Ti4Co3Cu (space group Pmmm); r2SCAN meta-GGA (remark: doubtful); unit-cell edge length a: 3.010 Å; lattice parameter b: 4.265 Å; cell parameter along the c axis: 8.491 Å; crystallographic density Dx: 6.578 g/cc; mean nearest-neighbor separation: 2.592 Å; minimum first-shell coordination distance d_min of Cu: 2.610 Å
Hf3N (space group P6_322); GGA-PBEsol (remark: without LO-TO splitting); highest-frequency Γ mode without LO–TO splitting: 538 1/cm